Simulation summary

## indium zinc oxide (amorphous, 5 In per 1 Zn), In atom (bonded to 5 O; 3.64 Å from the defect) at interstitial H (charge -1; as a hydroxyl; nearest metals Zn at 2.4 Å, In at 2.6 Å, In at 2.6 Å, In at 2.7 Å and In at 2.9 Å)
HSE06 on r2SCAN geometries results
remark: such values missed their lab check, which had only other elements; a learned potential made the glass; metals trap two of the electrons, and in HSE06 such forms are almost never as stable as charge +1; includes a lasting rearrangement of the glass
¹¹⁵In nuclear quadrupole coupling constant (C_Q): 131 MHz

## indium zinc oxide (amorphous, 1 In per 2 Zn), In atom (bonded to 5 O; 3.61 Å from the defect) at an O vacancy (charge +2; the missing O was bonded to 2 In and 2 Zn; nearest metals Zn at 2.2 Å, In at 2.5 Å, In at 2.6 Å, Zn at 2.7 Å and Zn at 3.1 Å)
DFT-r2SCAN results
remark: such values missed their lab check, which had only other elements; a learned potential made the glass
¹¹⁵In nuclear quadrupole coupling constant (C_Q): -77 MHz
electric field gradient asymmetry parameter: 0.52

## glassy In2O3, In atom (bonded to 5 O and 1 H; to 6 O without the defect; 1.92 Å from the defect) at an O vacancy holding one H (charge +1; as H on metal; the missing O was bonded to 4 In; nearest metals In at 2.0 Å, In at 2.1 Å, In at 2.2 Å, In at 2.9 Å and In at 3.5 Å)
DFT-r2SCAN results
remark: such values missed their lab check, which had only other elements; a learned potential made the glass
¹¹⁵In nuclear quadrupole coupling constant (C_Q): -93 MHz
electric field gradient asymmetry parameter: 0.40

## amorphous 3:1:1 indium-gallium-zinc oxide, In atom (bonded to 6 O at 2.08 to 2.65 Å), defect-free, quenched sample 6
DFT-r2SCAN results
remark: such values missed their lab check, which had only other elements; a learned potential made the glass
¹¹⁵In nuclear quadrupole coupling constant (C_Q): -252 MHz
electric field gradient asymmetry parameter: 0.73

## amorphous 4:1:1 indium-gallium-zinc oxide, In atom (bonded to 5 O at 2.00 to 2.29 Å), defect-free, quenched sample 6
DFT-r2SCAN results
remark: such values missed their lab check, which had only other elements; a learned potential made the glass
¹¹⁵In nuclear quadrupole coupling constant (C_Q): -355 MHz
electric field gradient asymmetry parameter: 0.48

## indium zinc oxide (amorphous, 2 In per 1 Zn), In atom (bonded to 6 O; 2.75 Å from the defect) (the higher in coupling of 2 such) at interstitial H (charge -1; as a hydroxyl; nearest metals In at 2.4 Å, In at 2.7 Å, In at 2.7 Å, In at 2.8 Å and Zn at 2.8 Å)
LAK on r2SCAN geometries results
remark: such values missed their lab check, which had only other elements; a learned potential made the glass; the structure isn't a minimum in HSE06; it may ionize in a larger cell; metals trap two of the electrons, and in HSE06 such forms are almost never as stable as charge +1
¹¹⁵In nuclear quadrupole coupling constant (C_Q): -165 MHz

## amorphous 3:2:1 indium-gallium-zinc oxide, In atom (bonded to 5 O; 3.59 Å from the defect) at an O vacancy (charge 0; the missing O was bonded to 1 In and 2 Ga; nearest metals Ga at 1.5 Å, Ga at 1.7 Å, In at 2.7 Å, Ga at 3.3 Å and Zn at 3.6 Å)
HSE06 on r2SCAN geometries results
remark: such values missed their lab check, which had only other elements; a learned potential made the glass
¹¹⁵In nuclear quadrupole coupling constant (C_Q): -221 MHz

## indium gallium oxide (amorphous, 1 In per 1 Ga), In atom (bonded to 5 O; 3.78 Å from the defect) at interstitial H (charge +1; as a hydroxyl; nearest metals Ga at 2.5 Å, In at 2.6 Å, In at 2.9 Å, Ga at 3.1 Å and Ga at 3.2 Å)
DFT-r2SCAN results
remark: such values missed their lab check, which had only other elements; a learned potential made the glass
¹¹⁵In nuclear quadrupole coupling constant (C_Q): -139 MHz
electric field gradient asymmetry parameter: 0.28

## amorphous In-Ga oxide (In:Ga = 2:1), In atom (bonded to 6 O; 3.26 Å from the defect) at interstitial H (charge +1; as a hydroxyl; nearest metals In at 2.5 Å, In at 2.7 Å, In at 2.7 Å, In at 2.8 Å and In at 2.9 Å)
LAK on r2SCAN geometries results
remark: such values missed their lab check, which had only other elements; a learned potential made the glass
¹¹⁵In nuclear quadrupole coupling constant (C_Q): 206 MHz

## amorphous 2:3:1 indium-gallium-zinc oxide, In atom (with a share of the trapped electrons; neighbours O at 2.08, 2.16, 2.16 and 2.51 Å; nearest metal Ga at 2.71 Å; 1.9 Å from the defect) at an O vacancy (charge 0; the missing O was bonded to 2 In and 2 Ga; nearest metals In at 1.9 Å, Ga at 1.9 Å, Ga at 2.4 Å, In at 2.4 Å and In at 3.6 Å)
HSE06 on r2SCAN geometries results
remark: such values missed their lab check, which had only other elements; a learned potential made the glass
¹¹⁵In nuclear quadrupole coupling constant (C_Q): -209 MHz
electric field gradient asymmetry parameter: 0.49

## amorphous 2:1:2 indium-gallium-zinc oxide, In atom (bonded to 4 O and 1 H; to 5 O without the defect; 1.89 Å from the defect) at an O vacancy holding two H (charge +2; as one H on metal and a hydroxyl; the missing O was bonded to 3 In and 1 Zn; nearest metals Zn at 1.9 Å, In at 2.1 Å, In at 2.2 Å, Ga at 3.7 Å and In at 3.8 Å)
DFT-r2SCAN results
remark: such values missed their lab check, which had only other elements; a learned potential made the glass
¹¹⁵In nuclear quadrupole coupling constant (C_Q): -111 MHz
electric field gradient asymmetry parameter: 0.52

## amorphous In-Zn oxide (In:Zn = 1:1), In atom (bonded to 6 O; 2.87 Å from the defect) at interstitial H (charge -1; as a hydroxyl; nearest metals In at 2.6 Å, Zn at 2.6 Å, In at 2.6 Å, In at 2.9 Å and Zn at 2.9 Å)
HSE06 on r2SCAN geometries results
remark: such values missed their lab check, which had only other elements; a learned potential made the glass; metals trap two of the electrons, and in HSE06 such forms are almost never as stable as charge +1; includes a lasting rearrangement of the glass
¹¹⁵In nuclear quadrupole coupling constant (C_Q): -218 MHz